Calculated properties

Q: What does DFT-r2SCAN give for Mn₃Al₂Ge (P4/mmm, No. 123)?
A: The bulk modulus B_0 is 92 GPa.

Q: What does DFT-r2SCAN give for Ti₂Ni₃Ge (P6₃/mmc, No. 194)?
A: The bulk modulus B_0 is 187 GPa.

Q: What does DFT-r2SCAN give for Ba₃Ge₂N₂ (P2₁/m, No. 11)?
A: The bulk modulus B_0 is 45 GPa.

Task: estimate the r²SCAN+rVV10 result for Cs₃Ag₃Bi₂ (R-3m, No. 166).
Answer: bulk modulus B_0 18 GPa

Task: estimate the DFT-r2SCAN result for NbFeP (Pnma, No. 62).
Answer: bulk modulus B_0 265 GPa

Q: What does r²SCAN+rVV10 give for CaHf(BO₃)₂ (R-3, No. 148)?
A: The bulk modulus B_0 is 130 GPa.

Task: estimate the r²SCAN+rVV10 result for Co2PdNb4Se12 (C2/m).
Answer: bulk modulus B_0 41 GPa

Q: What does r²SCAN+U give for Sr₁₅Cu₈GaIr₈O₄₈ (P1, No. 1)?
A: The bulk modulus B_0 is 115 GPa.

Q: What does DFT-r2SCAN give for HfZr₁₅O₃₂ (P1, No. 1)?
A: The bulk modulus B_0 is 190 GPa.

Q: What does DFT-r2SCAN give for Ba₂CuO₂Cl (R-3m, No. 166)?
A: The bulk modulus B_0 is 47 GPa.

Task: estimate the DFT-r2SCAN result for Sm₄Mg₃Al (R-3m, No. 166).
Answer: bulk modulus B_0 44 GPa

Q: What does DFT-r2SCAN give for Ta₂Se (C2/m, No. 12)?
A: The bulk modulus B_0 is 143 GPa.